Simulation summary

HI adsorbed on CH₃-precovered Ru(0001) with 6.9 CH₃ per nm², lateral cell area: 1.02 nm²
functional: rev-vdW-DF2
d(I–H) in the adsorbate: 1.64 Å